DFT results

We ran a mean-field microkinetic model on RPBE//rev-vdW-DF2 (worse than guessing on published processes) on Mo thermal ALD on the Mo(110) surface with Mo(acac)3 as the precursor and SiH(CH3)3 as the co-reactant (doses: 10 Pa for 2 s then 100 Pa for 10 s, with 5 s purges, acac: acetylacetonate) (remark: this model missed its lab check; the precursor already loosens a ligand as it lands; the model has no sink for the precursor's carbon, so any that stays limits growth; no growth of Mo, with solid Mo2C favoured; that may be false, as this functional puts deposition too far uphill) and found that its net number of Mo atoms deposited per unit area per cycle at 100 °C is 0.00 atoms/nm².